- LuBi₂Se₄Cl (C2/m, monoclinic): r²SCAN+D3 net magnetic moment 0.00 μB/atom
- Cs2NiFe(CN)6 (Fm-3m): r²SCAN+rVV10 net magnetic moment 0.12 μB/atom
- GaHCl₂ (C2/c, monoclinic): r²SCAN+D4 net magnetic moment 0.00 μB/atom
- CuMn2F6 (C2): DFT-r2SCAN net magnetic moment 0.26 μB/atom
- CsTlOF2 (Cmc21): DFT-HSE06 net magnetic moment 0.00 μB/atom
- Ba₂EuBiO₆ (R-3, rhombohedral): DFT-r2SCAN (remark: the magnetic order is undecided) net magnetic moment 0.60 μB/atom
- LiCu₃HfS₄ (P-43m, cubic): DFT-r2SCAN net magnetic moment 0.00 μB/atom
- LiBa2CuF6 (Fm-3m): DFT-r2SCAN net magnetic moment 0.00 μB/atom
- LiCaN (Pnma): r²SCANh net magnetic moment 0.00 μB/atom
- U3ZrP2N4 (P-3m1): DFT-r2SCAN net magnetic moment 0.00 μB/atom
- MoN₂Br₂ (C2/m, monoclinic): DFT-r2SCAN net magnetic moment 0.00 μB/atom
- Ag₂ReO₄ (P3m1, trigonal): DFT-r2SCAN net magnetic moment 0.00 μB/atom
- Li₄Mn₂Sb₃ (Cmc2₁, orthorhombic): DFT-r2SCAN net magnetic moment 1.00 μB/atom
- Pb₃WO₆ (P2₁, monoclinic): DFT-PBE net magnetic moment 0.00 μB/atom
- La2V2O3S2 (I4/mmm): DFT-r2SCAN net magnetic moment 0.00 μB/atom
- CdZn₃Te₄ (I-42m, tetragonal): HSEsol net magnetic moment 0.00 μB/atom
- Sr₄NiTaO₈ (P4/nmm, tetragonal): r²SCAN+U (remark: the magnetic order is undecided) net magnetic moment 0.00 μB/atom
- uranium monosilicide (USi) (Pnma, orthorhombic): DFT-r2SCAN net magnetic moment 1.71 μB/atom
- NiO(OH) (C2/c): DFT-r2SCAN net magnetic moment 0.00 μB/atom
- Li5Lu5Mg2O12 (P42/nmc): r²SCANh net magnetic moment 0.00 μB/atom
- Ca₃ZnMn₂N₄ (P3m1, trigonal): r²SCAN+rVV10 net magnetic moment 0.01 μB/atom
- YCuSeS (P2₁/c, monoclinic): r²SCAN+D4 net magnetic moment 0.00 μB/atom
- Li₅Cr₂H₁₃ (C2/m, monoclinic): DFT-r2SCAN net magnetic moment 0.00 μB/atom
- CuZnGaS₃ (C222, orthorhombic): DFT-r2SCAN net magnetic moment 0.00 μB/atom
- Rb2PdCr9S16 (P-1): DFT-r2SCAN net magnetic moment 0.00 μB/atom
- TiWMoOs (F-43m, cubic): DFT-r2SCAN net magnetic moment 0.00 μB/atom
- nitrogen pentachloride (NCl₅) (R3m, rhombohedral): rev-vdW-DF2 net magnetic moment 0.00 μB/atom
- CsHfO₂F (Pmma, orthorhombic): r²SCAN+rVV10 net magnetic moment 0.00 μB/atom
- ZnIn₂Cl₄ (P2₁, monoclinic): DFT-PBE net magnetic moment 0.00 μB/atom
- CsCl-type LuCd (Pm-3m, cubic): DFT-r2SCAN net magnetic moment 0.00 μB/atom
- Au5BrCl4 (C2/m): r²SCAN+D4 net magnetic moment 0.00 μB/atom
- InHfTaO₆ (P-1, triclinic): r²SCANh net magnetic moment 0.00 μB/atom